Calculated properties

We ran r2SCAN+rVV10 on lanthanum oxyselenide (space group #164) and found that its mass per unit volume is 6.27 g/cm³, its signed distance to the hull of all other phases (positive above) is -113 meV/atom and its cohesive energy is 6.80 eV per atom.
When K2Zn3Po4 (space group P42/mcm) (no spin) is calculated with r²SCAN, the mass per unit volume is 6.08 g/cm³ and the cohesive energy is 2.24 eV per atom.
When Ba4ZnScOsMoO12 (space group #186) is calculated with r2SCAN+U+rVV10, the mass per unit volume is 6.90 g/cm³ and the signed distance to the hull of all other phases (positive above) is 43 meV/atom.
When B1 barium selenide is calculated with r²SCAN, the mass per unit volume is 4.89 g/cm³, the signed distance to the hull of all other phases (positive above) is -338 meV/atom and the cohesive energy is 4.67 eV per atom. Experimentally, it has a density of 5.02 g/cm³ (cubic, 298 K) and a cohesive energy of 186 kcal/mol (six-coordinate structure).